DFT results

crystal  space group  system  theory  result
WMo₂N₃  P6̄m2  -  PBEsol  density of states within about 0.2 eV of the Fermi energy 0.548 states/eV per atom
Cu2ZnTiS4  I-42m  -  PET-OMAD-S (machine-learned potential)  atomic volume 18.3 Å3/atom
NiIrRu₂  P2/m  pressurized to 10 GPa  PBEsol  atomic volume 12.6 Å3/atom
Pb₅Se₂Te₃  C2/m  under biaxial strain of -0.5% in the (001) plane  LDA  atomic volume 29.9 Å3/atom